M-phase (P21/c) HfO2 (-111) film with 6 layers of metal ions and vacuum on both sides, 2 H2O adsorbed per face, 2 Y for Hf and 1 O vacancy per 44 Å² cell, dopants in the second cation layer
functional: one-shot HSE06 on r²SCAN+rVV10 orbitals and geometries
remark: not checked against measurements
solution energy with chemical potentials set by bixbyite-type Y2O3 and m-HfO2: 0.590 eV per Y